SevenNet-0 (machine-learned potential) predicts that Y2Ag3 (I4/mmm) (keeping the Sc2Ag3 lattice) (remark: without LO-TO splitting) has a top zone-centre optical mode of 193 cm-1.
GFN1-xTB (tight binding) gives WMo2S2Se4 (Cm) (uniaxially strained by +2.4% along [010]) an E_strain of 4.603 meV per atom and a uniaxial stress (tension positive) of 3.208 GPa.
PET-MAD-S 1.6+D3(BJ) (machine-learned potential) gives PdO2 (palladium dioxide) (P-3m1) a lowest zone-center optical phonon frequency (negative if imaginary) of 502.6 cm-1.
HSE gives RbHgBiBr5Cl (P1) a calculated bandgap of 3.50 eV.
GGA-PBEsol predicts that Be2SSe (P-4m2) has a volume of 15.5 Å3/atom.
BLYP predicts that AgPN2 (I-42d) (at 16 GPa) (remark: without LO-TO splitting) has a top zone-centre optical mode of 1098 cm-1.
r²SCAN predicts that YIn3Sc4Te4 (I4mm) has a density of states within about 0.4 eV of the Fermi energy of 0.820 states/eV per atom and a highest Gamma-point phonon wavenumber of the calculated cell of 252.9 cm-1.
MS1 gives LaHgO6I (P312) a hole effective mass (harmonic mean over directions) of 3.511 m0.
r²SCAN gives Ga5AlN2P4 (P3m1) (-0.8% (11-20) biaxial strain) a strain component in the direction normal to (11-20) of 0.593 %.
r2SCAN+SOC predicts that Sn2SiGe3 (Cm) has a volume of 26.1 Å3/atom.
SCAN+rVV10 gives HfNiCuIn (F-43m) a calculated bandgap of 0.00 eV.
HSE predicts that B3N2Sb (R32) has a calculated minimum direct energy gap of 1.732 eV.
GGA-PBEsol gives RbCl2 (I4/mmm) (keeping the CsCl2 lattice) a lowest zone-center optical phonon frequency (negative if imaginary) of 22.60 cm-1, a ⟨ε∞⟩ of 2.863, a polarization-averaged long-wavelength refractive index of 1.692 and a birefringence (ne − no) of 0.634.
mBEEF gives Ba3OS2 (P-3m1) (uniaxially strained by +2.4% along [1-100]) a calculated bandgap of 2.80 eV.
r²SCAN predicts that GaAl3P2Sb2 (P-4m2) has a hole effective mass (harmonic mean over directions) of 0.242 m0.
GLLB-SC predicts that MgPbSSe (P-6m2) has a hole effective mass (harmonic mean over directions) of 0.390 m0.
rMS-RPBEl predicts that Ba2AlNbO6 (Fm-3m) (-2.4% uniaxial strain along [111]) has a calculated minimum direct energy gap of 3.138 eV.
SOGGA11 gives Pd6In3Hf2Ga (Cmmm) a volume of 18.1 Å3/atom.
GGA-PBEsol predicts that Na2TaBiO6 (R3) (+1.6% (0001) biaxial strain) has a lowest zone-center optical phonon frequency (negative if imaginary) of 53.12 cm-1, a ⟨ε∞⟩ of 6.222 and a polarization-averaged long-wavelength refractive index of 2.494.
PET-MAD-S 1.6 (machine-learned potential) predicts that In5Al3Sb8 (R3m) has a bulk elastic modulus of 46 GPa.
DFT-LDA gives SbTeS2 (P1) (remark: doubtful: the gap is so narrow that the bands may be crossed or inverted) a calculated bandgap of 0.08 eV.
r²SCAN predicts that CuPbAsO4 (P-1) (+1.5% (001) biaxial strain) has an E_strain of 1.879 meV per atom and a mean in-plane stress σ∥ (positive = tensile) of 1.271 GPa.
r²SCAN predicts that RbCdCl3 (P63/mmc) has a conduction-band effective mass of 0.43 m0.
PET-OMAD-S (machine-learned potential) predicts that Hf3VPt4 (I4mm) has a ΘD (elastic) of 260.3 K.